First-principles data

r2SCAN gives orthorhombic ordered Ba1.5Ca0.5Sn [Ibam, no. 72] an electron density-of-states effective mass of 0.27 m_e, a 300 K effective density of conduction-band states NC of 3.5e+18 cm⁻³, an E_CB2 − E_CB1 of 0.31 eV, a valence-band hole effective mass of 0.48 m_e, a hole DOS mass mdh of 0.64 m_e and an effective DOS Nv (T = 300 K) of 1.3e+19 cm⁻³.
r2SCAN predicts that pyrochlore La2Ti2O7 [Fd-3m, no. 227] has an electron density-of-states effective mass of 1.8 m_e, a 300 K effective density of conduction-band states NC of 6e+19 cm⁻³, an E_CB2 − E_CB1 of 0.00 eV, a valence-band hole effective mass of 1.2 m_e, a hole DOS mass mdh of 2.5 m_e and an effective DOS Nv (T = 300 K) of 9.9e+19 cm⁻³.
r2SCAN gives monoclinic AcSnF7 [P21, no. 4] an electron density-of-states effective mass of 0.71 m_e, a 300 K effective density of conduction-band states NC of 1.5e+19 cm⁻³, an E_CB2 − E_CB1 of 0.70 eV, a valence-band hole effective mass of 15 m_e, a hole DOS mass mdh of 15 m_e and an effective DOS Nv (T = 300 K) of 1.5e+21 cm⁻³.
r2SCAN predicts that orthorhombic Bi2CuScS5 [Cmc21, no. 36] has an electron density-of-states effective mass of 0.42 m_e, a 300 K effective density of conduction-band states NC of 6.9e+18 cm⁻³, an E_CB2 − E_CB1 of 0.22 eV, a valence-band hole effective mass of 1.1 m_e, a hole DOS mass mdh of 1.9 m_e and an effective DOS Nv (T = 300 K) of 6.6e+19 cm⁻³.
r2SCAN predicts that monoclinic Sr3N2 [C2/m, no. 12] has an electron density-of-states effective mass of 0.27 m_e, a 300 K effective density of conduction-band states NC of 3.5e+18 cm⁻³, an E_CB2 − E_CB1 of 0.96 eV, a valence-band hole effective mass of 1.9 m_e, a hole DOS mass mdh of 2.0 m_e and an effective DOS Nv (T = 300 K) of 6.8e+19 cm⁻³.
r2SCAN+rVV10 gives rhombohedral Cs2HBr [R3m, no. 160] an electron density-of-states effective mass of 0.49 m_e, a 300 K effective density of conduction-band states NC of 8.7e+18 cm⁻³, an E_CB2 − E_CB1 of 1.58 eV, a valence-band hole effective mass of 17 m_e, a hole DOS mass mdh of 26 m_e and an effective DOS Nv (T = 300 K) of 3.3e+21 cm⁻³.
r2SCAN predicts that monoclinic Li3TaO4 [C2/m, no. 12] has an electron density-of-states effective mass of 2.2 m_e, a 300 K effective density of conduction-band states NC of 8e+19 cm⁻³, an E_CB2 − E_CB1 of 2.28 eV, a valence-band hole effective mass of 1.5 m_e, a hole DOS mass mdh of 2.5 m_e and an effective DOS Nv (T = 300 K) of 1e+20 cm⁻³.
r2SCAN+rVV10 gives CsRb2AlBi2 [Ibam] an electron density-of-states effective mass of 0.12 m_e, a 300 K effective density of conduction-band states NC of 1e+18 cm⁻³, an E_CB2 − E_CB1 of 1.17 eV, a valence-band hole effective mass of 0.83 m_e, a hole DOS mass mdh of 1.3 m_e and an effective DOS Nv (T = 300 K) of 3.7e+19 cm⁻³.